{"formula": "film of Ru2Si on Si (001), with segregated Au", "xc": "r2SCAN", "specific interfacial energy [J/m²]": -0.17}